Computed values

CoPd2Te2 in Ibam | DFT-r2SCAN | density 9.54 g/cm³ | energy above competing phases 72 meV/atom | cohesive energy 3.72 eV/atom | states at Fermi level 0.39 per eV per atom
ZrMoMn in Imma | DFT-r2SCAN | largest atomic moment 2.75 μB | magnetisation 0.00 T | size of the spin polarisation at Fermi level 0.00 % | lead of parallel spins over the best other order -74 meV per magnetic atom
Cu3Ag4 in I4/mmm | DFT-r2SCAN | energy of formation 0.05 eV/atom
Ti3SbH (2 2 1) surface in Pm-3m | DFT-PBEsol | surface energy 1.71 J/m2
rhombohedral Ir3Te8 (21-31) surface | r2SCAN+rVV10 | surface energy 0.87 J/m2
Ca3IrZn2 (1 0 0) surface in Pnma | DFT-PBEsol | work function 3.07 eV
Zr2CuAl in Fm-3m | DFT-r2SCAN | density 6.17 g/cm³ | energy above competing phases 99 meV/atom | cohesive energy 4.99 eV/atom | states at Fermi level 0.24 per eV per atom
HfZr4O in C2/c, (11-1) surface | DFT-r2SCAN | surface energy 2.03 J/m2
GdAlF6 (1 0 0) surface in Fm-3m | DFT-r2SCAN | surface energy 0.74 J/m2
GdMoO4F in P2_1/c | DFT-r2SCAN | shear modulus 36 GPa | Young's modulus 96 GPa
Nb5Ge3B (10-10) surface in P6_3/mcm | RPBE | adsorption energy of O by RPBE -1.534 eV
La4ThBi5 in I4/m | r2SCAN+rVV10 | energy of formation -1.21 eV/atom